Computed values

Within HSE06-D3(BJ) on r2SCAN+rVV10 geometries, ML BN atop polar ML CuBiP2Se6 (√7×√7 on 1×1 cells, rotated by 19°, the polar layer strained to fit, the polar layer's dipole towards BN, which lies on its side with the Cu) (remark: not checked against measurements) is found to have an electrostatic potential step ΔV (upper minus lower vacuum) of 0.440 V.

Within LAK on r2SCAN geometries, an O atom (bonded to 3 Ga; 2.66 Å from the defect) at an O vacancy (charge 0; the missing O was bonded to 4 Ga; nearest metals Ga at 1.5 Å, Ga at 1.8 Å, Ga at 2.3 Å, Ga at 2.3 Å and Ga at 3.4 Å) in amorphous form of Ga2O3 (remark: such values missed their lab check; a learned potential made the glass) is found to have a ¹⁷O quadrupolar coupling constant C_Q of -3.91 MHz.

Within RPBE//rev-vdW-DF2, the reaction Ti(NH2)F* → TiF* + NH2* on N/Ti-terminated TiN(100) (remark: the saddle is mainly another motion than the bond's breaking) is found to have an activation energy from the adsorbed reactant of 1.64 eV.

Within rev-vdW-DF2//r2SCAN+rVV10, bis(N,N'-diisopropylacetamidinato)iron adsorbed on α-cristobalite SiO2(101) with 4.9 single silanols per nm² (coverage 0.61 per nm², intact) (remark: the same calculation in r2SCAN+rVV10 missed its lab check) is found to have an adsorption energy E_ads (negative = exothermic) of -1.00 eV.

Ti substituting for Si at the coincidence interface of Si-terminated CoSi2(111) with Ta-terminated WC-type TaN(0001) (substituting on the most open Si site, one solute atom per 0.86 nm², matched at 7:12 surface cells, rotated by 10.9°, TaN strained by -2.2% and -2.2%) was studied in r2SCAN (remark: not checked against measurements; an idealized interface, with no sites tried inside the TaN), where its solute binding energy relative to a substitutional site in bulk CoSi2, negative if bound equals 1.31 eV.

An F atom (bonded to Hf of the surface) of intact adsorbed ClF3 on surface-hydroxylated m-HfO2(-111) (2.3 OH_t and 2.3 OH_br per nm²) (coverage 0.76 per nm²) was studied in HSE06 ΔSCF on r2SCAN+rVV10 geometries (remark: its lab check passed, but had no case like this; partly dissociated, with a bond stretched by over 18%; at best metastable, as a reacted form is lower; less sure, as electrons probably drifted into a level that the hole pulls down), where its F 1s XPS binding energy referred to the vacuum level of the surface before adsorption and calibrated to a single measured peak equals 689.37 eV.

A Si atom (in F3Si; bonded to 3 F, and to O of the surface) of reacted SiF4 (split into F3Si (on O and Zr) and F (on Zr)) on ZrO2(-111) (monoclinic, clean surface) (coverage 0.75 per nm²) was studied in PBEsol ΔSCF on r2SCAN+rVV10 geometries (remark: its lab check passed, but had no case like this; other products may be lower), where its Si 2p3/2 XPS binding energy referred to the vacuum level of the surface before adsorption and calibrated to a single measured peak equals 109.16 eV.

AlMe2Cl adsorbed on bare Pt(111) (coverage 0.94 per nm², intact) was studied in r2SCAN+rVV10 (remark: partly dissociated, with a bond stretched by over 18%), where its shortest bond from adsorbate Al to surface Pt equals 2.37 angstrom, its shortest bond from adsorbate C to surface Pt equals 2.11 angstrom, its largest change in Al–C bond distance upon adsorption equals 0.489 angstrom, its largest change in Al–Cl bond distance upon adsorption equals -0.013 angstrom and its largest change in C–H bond distance upon adsorption equals 0.010 angstrom.